First-principles data

According to HSE06-D3(BJ)//r²SCAN+rVV10, the etch step (*O)2SiF2 + H2O(g) → (*O)SiF2(OH) + *OH (H2O breaking the Si-O back bond; once the site has reacted with 1 HF) on hydroxylated α-quartz SiO2(10-10) with 7.6 vicinal silanols nm⁻² (1.31 nm² surface cell) has a calculated band gap of the thin slab before the reaction step, including surface states of 7.31 eV, a highest occupied orbital energy of the initial slab on the absolute vacuum scale of -9.23 eV, an E_LUMO − E_vac of the slab before reaction of -1.92 eV, a calculated electronic band gap of the thin slab in the transition structure, with surface states included of 7.31 eV and a calculated gap between the highest occupied and lowest unoccupied levels of the thin slab with adsorbed products, including surface states of 7.29 eV.